First-principles data

compound  system  theory  remark  infrared intensity I⊥ (per cell, field perpendicular to the surface plane) [km/mol]
α-cristobalite SiO2(101) with 4.9 single silanols per nm²  band of the O-H stretch of weakly hydrogen-bonded OH bonded to Si (4 modes per cell) at the reacting site before the step O-MoOCl3* + H → O-MoOCl2* + HCl (earlier: MoOCl4 binds at O-H and loses Cl as HCl), 1.6 nm² cell  r²SCAN+rVV10  not checked against measurements  120
otherwise H-covered Si(001)-2×1  band of the Ge-N stretch of NH2 bonded to Ge (mixed with the wag of NH2 bonded to Ge; one mode per cell) at the reacting site after the step NH3(g) → NH2* + H* (at the two atoms of one dimer (bare Ge and bare Ge)), 2.4 nm² cell  rev-vdW-DF2  not checked against measurements; the product may have lower forms  1.1